Calculated properties

Crystal; Symmetry; Case; Functional; Remark; Result
solid Cu2(iPr-guan)2; -; crystal type: molecular, space group: C2221, formula units per primitive cell: 2; PBE0-D4//rev-vdW-DF2; "the same calculation in rev-vdW-DF2 missed its lab check on differences between like compounds; melting and decomposition are ignored; this method overstates metal-organics' vapor pressures, on average over tenfold"; "log10 of the vapor pressure in Pa (25 °C) -1.6; log10 of the vapor pressure in Pa (100 °C) 2.3; log10 of the vapor pressure in Pa (150 °C) 4.0; log10 of the vapor pressure in Pa (200 °C) 5.4; sublimation temperature at a vapor pressure of 1 Torr 370 K"
monoclinic HfO2; P21/c; Ti on Hf's site next to interstitial O, charge +2, atom: Hf with 8 O at 2.06 to 2.70 Å, 2.7 Å from the defect; PBEsol ΔSCF on r²SCAN geometries; "such values missed their lab check, which had only other elements; the frozen core may make Hf's shifts 10 to 20% too large"; core-level Hf 4f binding-energy shift (relative to the perfect crystal) 0.39 eV
CH2NC(CH3)NCH on Ni-terminated δ-Ni2Si(100), axes b < a < c; -; -; rev-vdW-DF2; this method missed its lab check; formation energy (against CH4(g), NH3(g) and H2(g)) 5.04 eV
amorphous TiO2 surface bearing 4.1 OH groups per nm²; -; "reaction O-H* + Ti(NMe2)4 → O-Ti(NMe2)3* + HNMe2 (Ti(NMe2)4 = tetrakis(dimethylamido)titanium) at a full inhibitor layer of bis(dimethylamino)dimethylsilane (bound by SiMe2(NMe2)2 + H* → SiC4H12N* + C2H7N; 2.0 per nm²), less one molecule per cell,, in-plane cell area 1.46 nm²"; rev-vdW-DF2//r²SCAN+rVV10; "not checked against measurements; one patch of a glass that a learned potential made"; "reaction energy (from the separated reactants to the adsorbed products) -1.44 eV; reaction energy (from the separated reactants to the separated products) -0.91 eV"